HSE gives Nb incorporated on the In sublattice (Nb_In) in ZnInGaO4 (IGZO) (R3m) (remark: a further charge may be stable) a q_max (stable charge states) of 2 e and a minimum stable charge state of 0.00 e.